Simulation summary

Crystal, Space group, System, Method, Result
PtTiCu2, "Cmmm, #65", -, PBEsol, "density of states within about 0.2 eV of the Fermi level 0.581 states/eV per atom; mean Fermi velocity 3.723 10⁵ m/s; shear modulus (Hill average) 58.87 GPa; Young's modulus (Hill average) 159.7 GPa; Drude plasma energy (mean over directions) 4.318 eV; resistivity times mean free path, ρλ (mean over directions) 11.87 10⁻¹⁶ Ω m²"
CaAl2SiSn, "P3m1, #156", with the lattice vectors of SrAl2SiSn, N12, density of states within about 0.2 eV of the Fermi level 0.257 states/eV per atom
MgCuAl, "Imma, #74", -, PBEsol, "density of states within about 0.2 eV of the Fermi level 0.249 states/eV per atom; shear modulus (Hill average) 56.59 GPa; Young's modulus (Hill average) 140.0 GPa; Drude plasma energy (mean over directions) 5.457 eV; resistivity times mean free path, ρλ (mean over directions) 15.68 10⁻¹⁶ Ω m²; Poisson's ratio (Hill average) 0.237"
Y2CuO2, "I4/mmm, #139", with the lattice vectors of Y2AuO2, r2SCAN, density of states within about 0.2 eV of the Fermi level 0.197 states/eV per atom